Computed values

Formula  Symmetry  Theory  Modulus of rigidity (G) [GPa]  Modulus of elasticity in tension [GPa]
SrV2O5  #19  r2SCAN+U  44  110
Cu4Nb3WO12  Cm  r²SCAN  21  58
Ti4GaB6  P-6m2  r²SCAN  188.5  435
LiFe(SO4)F  #2  r2SCAN+U  32  84